Simulation summary

Task: estimate the SevenNet-l3i5+D3(BJ) (machine-learned potential) result for BaSrCa2Si2 (space group Pmn21).
Answer: B_0 36 GPa

Task: estimate the PBEsol result for V₂CSb (space group P6₃/mmc).
Answer: B_0 164 GPa

Task: estimate the r2SCAN result for GeSSe (space group I2₁2₁2₁).
Answer: B_0 22 GPa

Task: estimate the r²SCAN+rVV10 result for Ca2Ge4AsP3 (space group Pm).
Answer: B_0 60 GPa

Task: estimate the HSE06 result for Co4Al3Si (space group Im-3m) (remark: doubtful).
Answer: B_0 179 GPa

Q: What does PBEsol give for WRh₄Al₃ (space group P4/mmm)?
A: The B_0 is 238 GPa.

Task: estimate the N12 result for AuInAg2 (space group P4/mmm).
Answer: B_0 92 GPa

Q: What does SevenNet-l3i5 (machine-learned potential) give for MgZrPd₂ (space group P4/mmm)?
A: The B_0 is 97 GPa.

Task: estimate the PBEsol result for Y₂NiPtC (space group P4/mmm).
Answer: B_0 132 GPa

Task: estimate the PET-MAD-S 1.6 (machine-learned potential) result for SrCa₂PbTe₄ (space group P2/m).
Answer: B_0 40 GPa

Q: What does PBEsol give for MgPt₄AgSb (space group P4/mmm)?
A: The B_0 is 173 GPa.

Task: estimate the rVV10 result for SrPbZn₂O₂S₂ (space group P3m1).
Answer: B_0 68 GPa

Task: estimate the r2SCAN result for SrPbHf2O6 (space group Imm2).
Answer: B_0 172 GPa

Task: estimate the PBEsol result for NaAlHfO₄ (space group I4̄).
Answer: B_0 39 GPa

Task: estimate the PBEsol result for SrMgCu₂Ga₂ (space group P3̄m1).
Answer: B_0 63 GPa

Q: What does PET-OMat-S (machine-learned potential) give for TaPtSi (space group P6₃mc)?
A: The B_0 is 194 GPa.

Task: estimate the PBEsol result for CuSbSn (space group F4̄3m).
Answer: B_0 75 GPa

Q: What does PET-MAD-S 1.6 (machine-learned potential) give for Pb₃CdTe₄ (space group P4/mmm)?
A: The B_0 is 40 GPa.

Q: What does PBEsol give for GaAl₂As₃ (space group C222₁)?
A: The B_0 is 71 GPa.

Q: What does PET-OMat-S (machine-learned potential) give for Pd₂P (space group Fm3̄m)?
A: The B_0 is 153 GPa.

Task: estimate the MACE-MPA-0 (machine-learned potential) result for Ag₂AlBS₄ (space group I4̄).
Answer: B_0 72 GPa

Task: estimate the PET-OMAD-S (machine-learned potential) result for LaScAl2 (space group Fm-3m).
Answer: B_0 62 GPa

Q: What does rVV10 give for BiSbTe₃ (space group Cm)?
A: The B_0 is 32 GPa.

Task: estimate the PET-OMAD-S (machine-learned potential) result for LiPdIn₂ (space group Fm3̄m).
Answer: B_0 78 GPa